Simulation summary

| formula | symmetry | method | result |
|---|---|---|---|
| Mg2Pd4AuSb | R-3m | r2SCAN meta-GGA | mean Bader basin volume (Mg) 5.6 Å³; mean Bader basin volume (Pd) 20.0 Å³; mean Bader basin volume (Au) 21.1 Å³; mean Bader basin volume (Sb) 19.4 Å³ |
| Er2CuGe6 | Amm2 | r2SCAN meta-GGA | permittivity at 633 nm (ε1) -5.4; permittivity at 633 nm (ε2) 24 |
| TaNi3S4 | P-43m, #215 | r2SCAN meta-GGA | volume 19.1 Å³ per atom |
| Rb3Pu3SnSe8 | R-3m, #166 | r2SCAN+rVV10 | magnetisation 0.35 T; spin polarisation at Fermi level 84 % |
| La2Pd3GaSi4 | P-4m2, #115 | r2SCAN meta-GGA | interband ε2 (0.5 eV) 49; interband ε2 (0.75 eV) 27; interband ε2 (1 eV) 19; interband ε2 (1.25 eV) 19; interband ε2 (1.5 eV) 20; interband ε2 (2 eV) 16 |
| K4La3CeTe8 | R-3m, #166 | r2SCAN+rVV10 | mean Bader charge (K) 0.80 e; mean Bader charge (La) 1.76 e; mean Bader charge (Ce) 1.72 e; mean Bader charge (Te) -1.28 e |
| Ca3Ni3Cu | Cmcm, #63 | r2SCAN meta-GGA | shear modulus 29.2 GPa; Young's modulus 75.9 GPa; Poisson ratio 0.30; density 4.46 g/cm³; hydrostatic bulk modulus 62.9 GPa; universal anisotropy index 0.08 |
| Hf3Si2 | P4/mbm | r2SCAN meta-GGA | states at Fermi level with spin-orbit coupling 0.64 per eV per atom; cohesive energy with spin-orbit coupling 6.32 eV/atom |